First-principles data

Formula	Space group	System	Method	Remark	E_surf [J m⁻²]
TiVW	P4/nmm	(100) slab, thickness t = 7.7 Å	r2SCAN+SOC	doubtful: it includes the strain energy of another functional's geometry	2.62
AgCu6	R-3	(11-20) surface, 3.4 Å film	HSE06	doubtful: it includes the strain energy of another functional's geometry	1.35